Calculated properties

amorphous GeSe2, reaction Ge-Se + H2S → Ge-SH + H-Se of one molecule with one Ge-Se bond, at one 2.39 Å bond picked as typical, with the attacked Ge bonded to 4 Se, and the leaving Se to 2 Ge at an angle of 80° to the bond, with the molecule beside it, before it reacts
functional: r2SCAN+rVV10
remark: a learned potential made the glass
distance from the attacked Ge to the leaving Se: 2.40 Å
distance from the attacked Ge to the molecule's S: 3.56 Å
distance from the molecule's S to the transferred H: 1.34 Å
distance from the leaving Se to the transferred H: 4.16 Å

amorphous GeSe, reaction Ge-Se + HCl → Ge-Cl + H-Se of one molecule with one Ge-Se bond, at one 2.41 Å bond picked for a low transition state, with the attacked Ge bonded to 1 Se and 3 Ge, and the leaving Se to 2 Ge at an angle of 113° to the bond, with the molecule beside it, before it reacts
functional: r2SCAN+rVV10
remark: a learned potential made the glass
distance from the attacked Ge to the leaving Se: 2.42 Å
distance from the attacked Ge to the molecule's Cl: 4.18 Å
distance from the molecule's Cl to the transferred H: 1.31 Å
distance from the leaving Se to the transferred H: 3.54 Å